C on Si's site near the interface of SiO2 on the polar faces of 4H-SiC, 0.8 Å into the 4H-SiC from interface 1, the Si face, (0001), of 4H-SiC against SiO2, at a site bonded to 3 C + 1 O / HSE06 (remark: one site in one model) / total spin magnetization in charge state 0: 0.00 μ_B / shortest bond length of the C atom, to O, charge state 0: 1.436 Å / IAO charge of the C atom, charge state 0: 0.28 e
a Si vacancy near the interface of SiO2 on Si(001) (model 3), 8.8 Å into the Si from interface 2, at a site bonded to 4 Si / HSE06 (remark: one site in one model) / total spin magnetization in charge state +1: 1 μ_B / smallest Si-Si interatomic distance across the vacant site (charge state +1): 2.93 Å / peak single-atom spin from Hirshfeld population analysis, on Si, in the +1 charge state: 0.44 μ_B
an O vacancy with added F near the interface of amorphous Al2O3 on amorphous InGaZnO4, 1.6 Å into the amorphous InGaZnO4 from interface 2 / HSE06 (remark: one site in one model) / total spin magnetization in charge state +1: 0.00 μ_B / shortest bond length of the F atom, to Zn, charge state +1: 1.948 Å / IAO charge of the F atom, charge state +1: -0.65 e
near-interfacial V_O in model 2 of an amorphous SiO2/InGaZnO4 bilayer, both layers amorphous, site with 2 Ga and 1 Zn neighbors in amorphous InGaZnO4, 3.2 Å away from interface 1 / HSE06 (remark: one site in one model) / total spin magnetization in charge state +2: 0.00 μ_B / shortest Ga-Zn internuclear distance across the vacancy with the defect in charge state +2: 3.96 Å